First-principles data

Formula  Theory  Remark  Energy change on moving the defect from bulk RhAl to the boundary (negative if energetically favourable) [eV]
F interstitial diffusion within the plane of the Σ5 (310)[001] symmetric tilt GB in CsCl-type RhAl  DFT (PBEsol)  not checked against measurements  -3.04